[PBEsol on r2SCAN geometries] substitutional tantalum on an titanium site in a-TiB2, mean of the per-site values (remark: not checked against measurements; a learned potential made the glass; sites were chosen for an easy hop of the host's atom): attractive interaction energy with a neighbouring Ti vacancy (negative if repulsive) = 0.06 eV, vacancy exchange barrier with a neighboring Ti vacancy = 2.32 eV, activation energy of the vacancy hop relative to that of Ti itself (difference in barriers minus vacancy binding) = 0.52 eV
[PBEsol on r2SCAN geometries] substitutional silver on an titanium site in a-TiN, mean of the per-site values (remark: not checked against measurements; a learned potential made the glass; only 2 sites gave a value; sites were chosen for an easy hop of the host's atom): attractive interaction energy with a neighbouring Ti vacancy (negative if repulsive) = -0.37 eV